First-principles data

Formula	Space group	Functional	n⊥c (λ = 589 nm)	Index of refraction for c-polarized light (589 nm)
Ba3InLaO12W2	R3m, No. 160	r2SCAN shifted to the HSE06 gap	2.22	2.18